Relaxed structures from a DFT study of Ni at the Σ13 (510)[001] symmetric tilt grain boundary in bcc Mo

They can include metastable forms and reference structures, such as a clean host or a free molecule. Learned potentials proposed many of the starting structures, and made any amorphous part.

A slab (126 Mo and 1 Ni atoms), relaxed in r2SCAN with the first 18 atoms held:
127
Lattice="4.7262 8.0329 0 -4.7262 8.0329 0 0 0 38.15" pbc="T T F"
Mo -0.001 0.581 16.855
Mo -1.576 8.614 16.855
Mo 1.574 8.614 16.855
Mo -0.001 3.778 17.191
Mo -1.576 11.811 17.191
Mo 1.574 11.811 17.191
Mo -3.152 6.834 18.464
Mo -0.001 6.834 18.464
Mo 3.15 6.834 18.464
Mo -3.152 9.975 18.459
Mo -0.001 9.975 18.459
Mo 3.15 9.975 18.459
Mo -0.001 3.777 19.731
Mo -1.576 11.81 19.731
Mo 1.574 11.81 19.731
Mo -0.001 0.579 20.065
Mo -1.576 8.612 20.065
Mo 1.574 8.612 20.065
Mo -1.576 4.218 6.505
Mo 1.575 4.219 6.505
Mo -0.001 12.251 6.505
Mo -1.574 7.396 7.107
Mo 1.575 7.391 7.107
Mo -0.003 15.429 7.107
Mo -0.001 2.527 7.527
Mo -1.576 10.56 7.527
Mo 1.575 10.56 7.527
Mo -3.152 5.578 8.117
Mo -0.001 5.578 8.118
Mo 3.15 5.578 8.118
Mo -3.152 8.633 8.733
Mo -0.001 8.633 8.733
Mo 3.15 8.633 8.733
Mo -1.576 3.69 9.407
Mo 1.575 3.69 9.407
Mo -0.001 11.723 9.407
Mo -1.576 6.794 10.053
Mo 1.575 6.794 10.054
Mo -0.001 14.827 10.054
Mo -0.001 1.839 10.616
Mo -1.576 9.872 10.616
Mo 1.575 9.872 10.616
Mo -0.001 4.947 11.225
Mo -1.576 12.979 11.225
Mo 1.574 12.98 11.225
Mo -3.152 8.028 11.87
Mo -0.001 8.028 11.87
Mo 3.15 8.028 11.87
Mo -1.576 3.087 12.464
Mo 1.575 3.087 12.464
Mo -0.001 11.12 12.463
Mo -1.576 6.18 13.14
Mo 1.575 6.18 13.14
Mo -0.001 14.213 13.14
Mo -0.001 1.227 13.719
Mo -1.576 9.26 13.719
Mo 1.575 9.26 13.719
Mo -0.001 4.349 14.279
Mo -1.576 12.382 14.279
Mo 1.574 12.382 14.279
Mo -3.152 7.411 15.007
Mo -0.001 7.411 15.007
Mo 3.15 7.411 15.007
Mo -3.152 10.495 15.478
Mo -0.001 10.495 15.478
Mo 3.15 10.495 15.478
Mo -1.576 5.632 16.268
Mo 1.574 5.632 16.268
Mo -0.001 13.665 16.269
Mo -1.576 5.631 20.656
Mo 1.574 5.631 20.656
Mo -0.001 13.664 20.66
Mo -3.151 10.5 21.437
Mo -0.001 10.499 21.438
Mo 3.15 10.5 21.437
Mo -3.151 7.413 21.91
Mo -0.001 7.412 21.91
Mo 3.15 7.413 21.91
Mo 0 4.351 22.642
Mo -1.576 12.384 22.639
Mo 1.575 12.384 22.639
Mo 0 1.229 23.198
Mo -1.577 9.263 23.2
Mo 1.576 9.263 23.2
Mo -1.576 6.187 23.794
Mo 1.575 6.187 23.794
Mo 0 14.22 23.8
Mo -1.575 3.101 24.465
Mo 1.575 3.101 24.465
Mo 0 11.132 24.464
Mo -3.15 8.035 25.039
Mo 0 8.033 25.036
Mo 3.15 8.035 25.039
Mo 0 4.952 25.686
Mo -1.575 12.986 25.675
Mo 1.575 12.986 25.675
Mo 0 1.859 26.296
Mo -1.575 9.894 26.302
Mo 1.575 9.894 26.302
Mo -1.575 6.802 26.911
Mo 1.575 6.802 26.911
Mo 0 14.838 26.915
Mo 0 11.743 27.54
Mo -1.581 3.709 27.554
Mo 1.581 3.709 27.554
Mo -3.147 8.663 28.119
Mo 0 8.655 28.109
Mo 3.148 8.663 28.119
Mo -3.156 5.561 28.732
Mo 3.157 5.561 28.732
Mo 0 5.56 28.755
Mo 0 2.461 29.397
Mo -1.569 10.493 29.435
Mo 1.569 10.493 29.435
Mo -1.564 7.428 30.035
Mo 1.565 7.428 30.036
Mo 0 15.495 30.028
Mo -1.621 4.396 30.648
Mo 1.622 4.396 30.648
Mo 0 12.446 30.608
Mo -3.137 9.238 31.107
Mo 0 9.234 31.057
Mo 3.138 9.238 31.107
Mo 0 5.985 31.678
Mo -3.159 6.138 31.655
Mo 3.161 6.137 31.655
Ni 0.001 3.054 31.93

A slab (125 Mo and 1 Ni atoms), relaxed in r2SCAN with the first 18 atoms held:
126
Lattice="4.7262 8.0329 0 -4.7262 8.0329 0 0 0 38.15" pbc="T T F"
Mo -0.001 0.581 16.855
Mo -1.576 8.614 16.855
Mo 1.574 8.614 16.855
Mo -0.001 3.778 17.191
Mo -1.576 11.811 17.191
Mo 1.574 11.811 17.191
Mo -3.152 6.834 18.464
Mo -0.001 6.834 18.464
Mo 3.15 6.834 18.464
Mo -3.152 9.975 18.459
Mo -0.001 9.975 18.459
Mo 3.15 9.975 18.459
Mo -0.001 3.777 19.731
Mo -1.576 11.81 19.731
Mo 1.574 11.81 19.731
Mo -0.001 0.579 20.065
Mo -1.576 8.612 20.065
Mo 1.574 8.612 20.065
Mo -1.576 4.218 6.505
Mo 1.574 4.22 6.505
Mo -0.001 12.251 6.505
Mo -1.575 7.398 7.108
Mo 1.575 7.391 7.107
Mo -0.003 15.43 7.108
Mo -0.001 2.527 7.527
Mo -1.576 10.56 7.527
Mo 1.574 10.56 7.526
Mo -3.152 5.578 8.118
Mo -0.001 5.578 8.119
Mo 3.15 5.578 8.119
Mo -3.152 8.633 8.733
Mo -0.001 8.633 8.733
Mo 3.15 8.633 8.733
Mo -1.577 3.69 9.407
Mo 1.574 3.69 9.407
Mo -0.001 11.723 9.407
Mo -1.576 6.794 10.054
Mo 1.574 6.794 10.054
Mo -0.001 14.827 10.054
Mo -0.001 1.839 10.616
Mo -1.576 9.872 10.616
Mo 1.574 9.873 10.616
Mo -0.001 4.947 11.226
Mo -1.576 12.979 11.225
Mo 1.574 12.98 11.225
Mo -3.152 8.028 11.87
Mo -0.001 8.028 11.87
Mo 3.15 8.028 11.87
Mo -1.576 3.087 12.463
Mo 1.574 3.087 12.464
Mo -0.001 11.12 12.464
Mo -1.576 6.18 13.14
Mo 1.574 6.18 13.14
Mo -0.001 14.213 13.14
Mo -0.001 1.227 13.718
Mo -1.576 9.26 13.718
Mo 1.574 9.26 13.719
Mo -0.001 4.349 14.279
Mo -1.577 12.382 14.279
Mo 1.575 12.382 14.279
Mo -3.152 7.412 15.007
Mo -0.001 7.412 15.007
Mo 3.15 7.412 15.007
Mo -3.152 10.495 15.478
Mo -0.001 10.495 15.479
Mo 3.15 10.495 15.478
Mo -1.576 5.632 16.269
Mo 1.574 5.631 16.269
Mo -0.001 13.665 16.269
Mo -1.576 5.63 20.657
Mo 1.574 5.63 20.657
Mo -0.001 13.664 20.656
Mo -3.152 10.498 21.437
Mo -0.001 10.497 21.436
Mo 3.15 10.498 21.437
Mo -3.152 7.41 21.912
Mo -0.001 7.408 21.907
Mo 3.15 7.41 21.912
Mo -0.001 4.347 22.643
Mo -1.577 12.381 22.64
Mo 1.574 12.381 22.64
Mo -0.001 1.224 23.193
Mo -1.577 9.258 23.201
Mo 1.575 9.258 23.201
Mo -1.577 6.182 23.798
Mo 1.574 6.182 23.798
Mo -0.001 14.216 23.796
Mo -1.577 3.095 24.462
Mo 1.573 3.095 24.462
Mo -0.002 11.128 24.461
Mo -3.152 8.027 25.038
Mo -0.002 8.027 25.031
Mo 3.149 8.027 25.038
Mo -0.002 4.95 25.691
Mo -1.576 12.978 25.68
Mo 1.573 12.978 25.68
Mo -0.002 1.857 26.292
Mo -1.576 9.881 26.301
Mo 1.572 9.881 26.301
Mo -1.574 6.793 26.923
Mo 1.571 6.793 26.923
Mo -0.002 14.835 26.92
Mo -1.576 3.705 27.537
Mo 1.573 3.705 27.537
Mo -0.002 11.731 27.538
Mo -0.002 8.642 28.102
Mo -3.158 8.657 28.107
Mo 3.154 8.657 28.107
Mo -3.154 5.539 28.745
Mo 3.15 5.539 28.745
Mo -0.002 5.543 28.788
Mo -0.002 2.458 29.429
Mo -1.564 10.483 29.426
Mo 1.56 10.482 29.426
Mo -1.599 7.459 30.025
Mo 1.595 7.458 30.025
Mo -0.002 15.441 30.061
Mo -1.626 4.334 30.58
Mo 1.621 4.334 30.58
Mo -0.002 12.425 30.623
Mo -3.171 9.276 31.046
Mo 3.167 9.274 31.046
Mo -0.002 9.128 31.068
Ni -0.003 6.105 31.411
Mo -3.09 6.074 31.639
Mo 3.087 6.075 31.638

A slab (125 Mo and 1 Ni atoms), relaxed in r2SCAN with the first 18 atoms held:
126
Lattice="4.7262 8.0329 0 -4.7262 8.0329 0 0 0 38.15" pbc="T T F"
Mo -0.001 0.581 16.855
Mo -1.576 8.614 16.855
Mo 1.574 8.614 16.855
Mo -0.001 3.778 17.191
Mo -1.576 11.811 17.191
Mo 1.574 11.811 17.191
Mo -3.152 6.834 18.464
Mo -0.001 6.834 18.464
Mo 3.15 6.834 18.464
Mo -3.152 9.975 18.459
Mo -0.001 9.975 18.459
Mo 3.15 9.975 18.459
Mo -0.001 3.777 19.731
Mo -1.576 11.81 19.731
Mo 1.574 11.81 19.731
Mo -0.001 0.579 20.065
Mo -1.576 8.612 20.065
Mo 1.574 8.612 20.065
Mo -1.576 4.217 6.505
Mo 1.574 4.22 6.505
Mo -0.001 12.251 6.505
Mo -1.574 7.398 7.108
Mo 1.575 7.39 7.107
Mo -0.003 15.43 7.108
Mo -0.001 2.526 7.527
Mo -1.576 10.559 7.527
Mo 1.574 10.56 7.526
Mo -3.152 5.578 8.118
Mo -0.001 5.577 8.119
Mo 3.15 5.577 8.119
Mo -3.152 8.632 8.733
Mo -0.001 8.632 8.733
Mo 3.15 8.632 8.733
Mo -1.577 3.69 9.406
Mo 1.574 3.689 9.407
Mo -0.001 11.723 9.406
Mo -1.576 6.793 10.054
Mo 1.574 6.794 10.054
Mo -0.001 14.826 10.054
Mo -0.001 1.839 10.616
Mo -1.576 9.872 10.616
Mo 1.574 9.872 10.616
Mo -0.001 4.946 11.226
Mo -1.576 12.979 11.226
Mo 1.574 12.979 11.225
Mo -3.152 8.028 11.87
Mo -0.001 8.028 11.87
Mo 3.15 8.028 11.87
Mo -1.576 3.087 12.464
Mo 1.574 3.087 12.464
Mo -0.001 11.12 12.463
Mo -1.576 6.18 13.14
Mo 1.574 6.18 13.14
Mo -0.001 14.213 13.14
Mo -0.001 1.227 13.719
Mo -1.576 9.26 13.719
Mo 1.574 9.26 13.719
Mo -0.001 4.349 14.279
Mo -1.576 12.382 14.279
Mo 1.574 12.382 14.279
Mo -3.152 7.411 15.007
Mo -0.001 7.412 15.007
Mo 3.15 7.412 15.007
Mo -3.152 10.495 15.479
Mo -0.001 10.495 15.478
Mo 3.15 10.495 15.478
Mo -1.577 5.631 16.269
Mo 1.575 5.632 16.269
Mo -0.001 13.665 16.269
Mo -1.576 5.631 20.655
Mo 1.575 5.63 20.655
Mo -0.002 13.664 20.655
Mo -3.152 10.497 21.434
Mo -0.002 10.498 21.439
Mo 3.151 10.498 21.438
Mo -3.152 7.411 21.914
Mo -0.001 7.411 21.909
Mo 3.15 7.411 21.909
Mo -0.001 4.35 22.643
Mo -1.576 12.383 22.643
Mo 1.574 12.381 22.636
Mo -0.001 1.227 23.198
Mo -1.577 9.26 23.198
Mo 1.574 9.26 23.196
Mo -1.578 6.184 23.794
Mo 1.574 6.186 23.795
Mo 0 14.217 23.794
Mo -1.576 3.096 24.465
Mo 1.574 3.098 24.457
Mo -0.002 11.129 24.465
Mo -0.001 8.028 25.034
Mo 3.149 8.028 25.034
Mo -3.152 8.035 25.051
Mo 0 4.946 25.685
Mo -1.578 12.979 25.685
Mo 1.574 12.984 25.67
Mo 0 1.853 26.3
Mo -1.577 9.886 26.3
Mo 1.574 9.888 26.299
Mo -1.577 6.802 26.91
Mo 1.574 6.801 26.919
Mo -0.001 14.835 26.91
Mo -1.587 3.707 27.534
Mo 1.574 3.697 27.543
Mo 0.01 11.74 27.534
Mo -3.152 8.655 28.142
Mo 0 8.651 28.113
Mo 3.149 8.651 28.113
Mo -3.152 5.543 28.738
Mo 0.01 5.537 28.742
Mo 3.138 5.537 28.742
Mo -0.035 2.476 29.41
Mo -1.543 10.509 29.411
Mo 1.574 10.469 29.456
Mo -1.557 7.423 30.019
Mo 1.574 7.42 30.047
Mo -0.021 15.456 30.019
Mo 1.574 4.322 30.641
Mo -1.588 4.397 30.608
Mo 0.01 12.43 30.608
Ni -3.152 9.214 30.873
Mo -0.111 9.283 31.051
Mo 3.26 9.283 31.051
Mo 0.023 6.065 31.624
Mo 3.126 6.065 31.624
Mo -3.152 6.225 31.609
